DFT results

With r²SCAN+rVV10 shifted to the HSE06 gap, we obtain for Rb2PaI5Br in No. 107 a refractive index at long wavelengths of 1.84, an electronic permittivity of 3.38, a refractive index at 589 nm of 1.88, a birefringence at long wavelengths of 0.013, a birefringence at 589 nm of 0.015 and a Abbe number of 29.
With r²SCAN, we obtain for YIrO4 in No. 14 (remark: elastically unstable) an elastic constant (C44) of 84.9 GPa, an elastic constant (C55) of 60.9 GPa, an elastic constant (C66) of -25.2 GPa, an elastic constant (C15) of 11.6 GPa, an elastic constant (C25) of 24.2 GPa and an elastic constant (C35) of -8.2 GPa.
Calculations on VFe2Co in No. 216 with r²SCAN yield a plasma frequency of 4.08 eV, a rms Fermi velocity of 3.68 ×10⁵ m/s, a resistivity times mean free path of 11.5 ×10⁻¹⁶ Ω m² and a spin polarisation of current of 56 %.
With r²SCAN, we obtain for Na3PaO4 in Fmmm a mean electron effective mass of 24.00 m_e.
With r²SCAN+U+rVV10, we obtain for KCrSn2Br8 in No. 2 a formation energy of -1.05 eV/atom.
Calculations on Rb6(AsF6)F6 in No. 148 with r²SCAN yield a mean Bader charge (Rb) of 0.91 e, a mean Bader charge (As) of 3.27 e and a mean Bader charge (F) of -0.73 e.
Calculations on C10H10BaO8S2 in No. 15 with HSE yield a computed band gap of 3.79 eV.
With HSE, we obtain for C11H13CuN5O4 in No. 2 a computed band gap of 3.13 eV.